Computed values

1. beta-Si3N4, Hf–vacancy complex (Hf(Si)–v(N)), 3-coordinate N site, mean N–Si bond length 1.73 Å, spin-only moments 1 μB (charge +2) and 0 μB (charge +1): DD-r2SCAN (remark: one charge is never the lowest (negative U); such values missed their lab check) E(q = +1, R_eq of q = +2) − E(q = +1, R_eq of q = +1) 1.72 eV
2. alpha-Al2O3 (R-3c), interstitial Cu, net spin 0 μB at charge +1 and 1 μB at charge 0: DD-r2SCAN (remark: one charge is never the lowest (negative U); from an extrapolated curve; such values missed their lab check) E(q = 0, R_eq of q = +1) − E(q = 0, R_eq of q = 0) 2.19 eV, Huang–Rhys factor on the q = 0 potential energy surface, starting from the q = +1 structure 43
3. monoclinic ZrO2 (P21/c), Cd substitutional on Zr, spin-polarized, total moment 0 μB at charge state 0 and 1 μB at charge state -1: DFT-HSE06 (remark: a lower electronic state was found; one charge is never the lowest (negative U); from an extrapolated curve; such values missed their lab check) E(q = -1, R_eq of q = 0) − E(q = -1, R_eq of q = -1) 4.10 eV
4. InP, Nb substitutional on In, spin-polarized, total moment 0 μB at charge state +2 and 1 μB at charge state +1: HISS (remark: such values missed their lab check) E(q = +2, R_eq of q = +1) − E(q = +2, R_eq of q = +2) 0.21 eV, Huang–Rhys factor on the q = +2 potential energy surface, starting from the q = +1 structure 8.1, effective vibrational quantum ħΩ at charge +2 along the generalized coordinate Q between charge states +2 and +1 24 meV, E(q = +1, R_eq of q = +2) − E(q = +1, R_eq of q = +1) 0.21 eV, Huang–Rhys factor on the q = +1 potential energy surface, starting from the q = +2 structure 8.0, effective vibrational quantum ħΩ at charge +1 along the generalized coordinate Q between charge states +2 and +1 25 meV
5. Si, In–Fe complex (In(Si)–Fe(i)), spin-polarized, total moment 4 μB at charge state +1 and 3 μB at charge state 0: HISS (remark: such values missed their lab check) E(q = +1, R_eq of q = 0) − E(q = +1, R_eq of q = +1) 0.08 eV, Huang–Rhys factor on the q = +1 potential energy surface, starting from the q = 0 structure 4.0, effective vibrational quantum ħΩ at charge +1 along the generalized coordinate Q between charge states +1 and 0 21 meV, E(q = 0, R_eq of q = +1) − E(q = 0, R_eq of q = 0) 0.08 eV, Huang–Rhys factor on the q = 0 potential energy surface, starting from the q = +1 structure 3.8, effective vibrational quantum ħΩ at charge 0 along the generalized coordinate Q between charge states +1 and 0 21 meV
6. GaN, As–N complex (As(N)–N(i)), spin-polarized, total moment 0 μB at charge state +3 and 1 μB at charge state +2: DFT-r2SCAN (remark: it has rearranged away from the named sites; one charge is never the lowest (negative U); from an extrapolated curve; such values missed their lab check) E(q = +2, R_eq of q = +3) − E(q = +2, R_eq of q = +2) 1.71 eV
7. MgO, Ga substitutional on Mg, spin-polarized, total moment 0 μB at charge state +1 and 1 μB at charge state 0: DD-r2SCAN (remark: one charge is never the lowest (negative U); from an extrapolated curve; such values missed their lab check) E(q = 0, R_eq of q = +1) − E(q = 0, R_eq of q = 0) 1.79 eV, Huang–Rhys factor on the q = 0 potential energy surface, starting from the q = +1 structure 25
8. cubic Y2O3 (Ia-3), Al substitutional on Y, 6-coordinate Y site, mean Y–O bond length 2.28 Å, spin-only moments 0 μB (charge 0) and 1 μB (charge -1): DFT-HSE06 (remark: such values missed their lab check) E(q = 0, R_eq of q = -1) − E(q = 0, R_eq of q = 0) 1.29 eV, Huang–Rhys factor on the q = 0 potential energy surface, starting from the q = -1 structure 34, effective vibrational quantum ħΩ at charge 0 along the generalized coordinate Q between charge states 0 and -1 33 meV, effective vibrational quantum ħΩ at charge -1 along the generalized coordinate Q between charge states 0 and -1 33 meV